We ran PBEsol ΔSCF on r2SCAN+rVV10 geometries on a surface Al atom (bonded to 5 O, and to O of the adsorbate; 2.0 Å below the adsorbate-free surface's top heavy atom) beside intact adsorbed MeCHO on Al2O3 (amorphous, 7.2 surface OH per nm²) (surface concentration Γ = 0.90 nm⁻²) (remark: one small patch, and a learned potential made the glass; the surface is metastable, as it has a lower form; its calibration, in a metal, may not carry over; at best metastable, as a reacted form is lower) and found that its core-level Al 2p3/2 binding energy (from the vacuum level of the adsorbate-free surface, calibrated to one measured line) is 79.57 eV.